First-principles data

compound & symmetry & case & method & ΔE_sub [eV] \\
\hline
Rh5Sn3 & Cmmm & Sb substituting for Sn (8-fold site), 1 in 12 & HSE06 & 0.01 \\